Calculated properties

r²SCAN+rVV10 run on hydroxylated (101) face of α-cristobalite SiO₂ with 4.9 OH nm⁻² present as single silanols, gain peak (mostly the twist of CH2 bonded to two C; the lower in wavenumber of 2 such) in the infrared difference spectrum (after less before, reacting groups only, field normal to the surface, 20 cm-1 line width) of the step O-H* + Ir(EtCp)(cod) → O-Ir(cod)* + EtCpH (cod = 1,5-cyclooctadiene), simulation cell of 1.6 nm² (remark: not checked against measurements; the product may have lower forms) finished: IR intensity gained per cell (single-line equivalent at equal height) = 6.7 km/mol
r²SCAN+rVV10 run on Si0.5Ge0.5(100), with OH on each dimer's Si and H on its Ge, on alternate sides of the row, gain peak (mostly the Ge-H stretch of GeH bonded to Ge and two Si) in the infrared difference spectrum (after less before, reacting groups only, field normal to the surface, 20 cm-1 line width) of the step O-H* + Hf(NMe2)4 → O-Hf(NMe2)3* + HNMe2, 1.2 nm² cell (remark: not checked against measurements; one random arrangement of the alloy; the product may have lower forms) finished: IR intensity gained per cell (single-line equivalent at equal height) = 31 km/mol